Formula; Symmetry; System; Functional; Remark; Result
H adsorbed on clean GaAs(110), coverage 11.8 nm⁻²; -; removal of one surface atom as GaH3(g), 1.35 nm^2 surface supercell; r2SCAN+rVV10; "not checked against measurements; a rebuilt layer, which a real surface needn't reach; an upper bound"; removal energy (at the easiest site found, with any ligands taken from the surface) 2.74 eV
Co; Fm-3m; Sn solute atom at the (111) surface, Sn substituting for an edge Co atom of the close-packed B-type step (triangular microfacet) on unreconstructed vicinal (332), terrace width 11.3 Å, one Sn per 7.3 Å of step; PBEsol; -; "height above the unrelaxed step edge 0.34 Å; offset from the unrelaxed step edge towards the lower terrace 0.20 Å; shortest Sn-Co distance 2.56 Å"